Calculated properties

AlN(0001) with 0.75 ML NH2 + 0.25 ML NH3 on the surface Al atoms, reaction NH2* + Hacac → acac* + NH3 (Hacac = acetylacetone (enol)), 1.00 nm² periodic slab model; optB88-vdW//r2SCAN+rVV10 (remark: r2SCAN+rVV10 missed its lab check on barriers; from a constrained structure, not a true saddle; the polar slab has an unscreened field); activation barrier from the adsorbed state: 3.94 eV; apparent barrier (transition state vs. separated reactants): 3.22 eV
Mo_3 on Si(100)-(2×1) fully terminated by F at one F per dimer atom, best structure found, including reacted configurations; rev-vdW-DF2 (remark: the same calculation in r2SCAN+rVV10 missed its lab check; an atom lies within the surface; it reacts with the surface, and a lower structure may well be missing); energy per metal atom referenced to the bulk phase of the metal: 2.09 eV; average energy per atom needed to remove all atoms of the cluster from the surface to vacuum as free atoms: 4.67 eV
Cu substituting for Al at the Σ5 (310)[001] symmetric tilt grain boundary in CsCl-type RuAl, most stable site, one solute atom per 0.84 nm²; r2SCAN; d_min(Cu-Al) at the Cu solute: 2.40 Å; d_min(Cu-Ru) at the Cu solute: 2.59 Å; Q_Bader(Cu solute): -0.25 e; copper solute atomic volume from Voronoi analysis: 15.2 Å3
an O vacancy holding one H in amorphous In-Zn oxide (In:Zn = 1:3), Fermi level at the conduction band minimum, against ½O2 and ½H2; r2SCAN (remark: a learned potential made the glass; not checked against measurements); site-to-site standard deviation of the formation energy in charge state +1: 0.35 eV
low-density amorphous InGaZnO4 (5.53 g/cm³), Ga atom (bonded to 5 O; 3.85 Å from the defect) at an O vacancy holding one H (charge -1; as H on metal; the missing O was bonded to 1 In, 1 Ga and 2 Zn; nearest metals Zn at 1.9 Å, Ga at 1.9 Å, In at 2.3 Å, Zn at 2.4 Å and Ga at 3.5 Å); LAK on r2SCAN geometries (remark: such values missed their lab check; a learned potential made the glass; it may ionize in a larger cell; metals trap two of the electrons, and in HSE06 such forms are almost never as stable as charge +1); nuclear quadrupole coupling constant C_Q of ⁷¹Ga: 8.8 MHz
SiH3SiH2 adsorbed on Si-terminated HfSi(210) (axes b < c < a); r2SCAN+rVV10//rev-vdW-DF2 (remark: the same calculation in rev-vdW-DF2 missed its lab check); formation energy referenced to gas-phase SiH4 and H2: -1.98 eV
LuB2C2 in P4/mbm, No. 127, structure optimized with r2SCAN; r2SCAN + Boltzmann transport with a constant mean free path (remark: this method missed its lab check); apparent carrier conc. n_Hall at 295 K (from magnitude of avg. RH): 2.28 ×10²² cm⁻³; μH(295 K) per nm of mean free path: 1.80 cm²/(V s)
O interstitial in amorphous In-Ga-O (In:Ga = 1:2), at a site where it rests at charge 0 as a peroxide ion, with O bonded to Ga at 2.01 Å, Ga at 2.10 Å, In at 2.45 Å, and O bonded to Ga at 1.94 Å, In at 2.33 Å; HSE06 (relaxed in HSE06) (remark: a learned potential made the glass; not checked against measurements, and a related check on crystals missed; one site in one model); trap depth Ec − Et (-1/0): 0.68 eV; trap depth Ec − Et (-2/-1): 1.70 eV; trap level Et − Ev (-2/0): 1.84 eV; trap level Et − Ev (-1/0): 2.35 eV; trap level Et − Ev (-2/-1): 1.33 eV
decomposition of adsorbed SiClCH3 to adsorbed CH3 and adsorbed SiCl on the Ru(0001) surface; rev-vdW-DF2 (remark: this method missed its lab check); forward activation barrier from the adsorbed reactant: 0.69 eV
a-HfO2 slab with 6.7 surface OH per nm², reaction O-H* + Ru(tmm)(CO)3 → O-Ru(CO)3(tmm·H)* (Ru(tmm)(CO)3 = tricarbonyl(trimethylenemethane)ruthenium) at a full inhibitor layer of 3-hexyne (bound by hexyne + H* → C6H11*; 2.5 per nm²), less one molecule per cell,, 10 Pa gas pressure, 1.19 nm² cell; transition-state theory on r2SCAN+rVV10 (remark: not checked against measurements; from a constrained structure, not a true saddle; one patch of a glass that a learned potential made; the true top may be higher; with estimated vibrations); Arrhenius Ea of the reaction from the adsorbed state at 250 °C: 1.35 eV; log₁₀ of the Arrhenius prefactor for the surface reaction starting from the adsorbed state, in s⁻¹, at 250 °C: 11.9; log10(k/s⁻¹) from the adsorbed state at 250 °C: -1.1; log10(k_rev/s⁻¹) at 250 °C: 5.2; base-10 logarithm of the per-site forward rate in s⁻¹ at 250 °C, assuming no reverse reaction: -8.0
clean (100) surface of TiN, reaction Mo(C6H6)2 → C12H11Mo* + H* (by C-H scission, on the surface's metal atoms) at a full inhibitor layer of aniline (bound by aniline → C6H6N* + ½ H2; 4.5 per nm²), less one molecule per cell,, 10 Pa gas pressure, 1.78 nm² cell; transition-state theory on r2SCAN+rVV10 (remark: not checked against measurements; a structure isn't fully relaxed; other bonds change too; with estimated vibrations); lg of the reactive collision probability at the surface at 250 °C: -6.5
Rh(CH2CHCHCH2)Cp adsorbed on Rh(211) precovered with 11.2 H per nm², periodic surface cell of 1.78 square nanometres; r2SCAN+rVV10//rev-vdW-DF2 (remark: the same calculation in rev-vdW-DF2 missed its lab check on clean surfaces; the slab's lower magnetic state isn't used; it binds differently on the clean surface); shift in adsorption energy vs. the clean surface (positive if weaker): 0.92 eV